- Tm3PbC in Pm-3m, No. 221: PBEsol+SOC total magnetic moment per atom 0.82 μB/atom